MS2 gives a two-dimensional (2D) nanosheet of PbSnO2 (uniaxially strained in-plane by +2%, normal to a shortest lattice vector) a directionally averaged hole effective mass (harmonic mean) of 4.342 mₑ.
GGA-PBE predicts that Si2CN4 [Aea2, no. 41] (biaxial ε_∥ = -2%, (001) plane) (remark: doubtful) has a directionally averaged hole effective mass (harmonic mean) of 2.401 mₑ.
LDA gives Ba2YNbO6 [P4/mmm, no. 123] (remark: doubtful) a directionally averaged hole effective mass (harmonic mean) of 0.705 mₑ.
r²SCAN+rVV10 predicts that In6Al2P7As [P3m1] (on the lattice of Ga6Al2P7As) has a directionally averaged hole effective mass (harmonic mean) of 0.357 mₑ.
MS2 gives AlVO4 [I41/a, no. 88] a directionally averaged hole effective mass (harmonic mean) of 1.520 mₑ.
r²SCAN+rVV10 predicts that Ga2SeS [P-6m2, no. 187] (-3.6% biaxial (0001) strain at constant perpendicular cell length) has a directionally averaged hole effective mass (harmonic mean) of 0.408 mₑ, a ΔE vs. the undeformed cell of 30.35 meV/atom and a mean in-plane stress (negative in compression) of -6.152 GPa.
GGA-PBE gives Zn2HfSiO6 [R3, no. 146] a directionally averaged hole effective mass (harmonic mean) of 1.293 mₑ.
GGA-PBEsol gives a two-dimensional (2D) nanosheet of Al4Se3S (remark: doubtful) a directionally averaged hole effective mass (harmonic mean) of 2.597 mₑ.